First-principles data

Within HSE06, B5N3AsP (Amm2, no. 38) (remark: doubtful: the cell and its end members may not have kept one structure) is found to have an energy of mixing from B5N3P2 and B5N3As2 in the Cm structure of 12.87 meV/atom.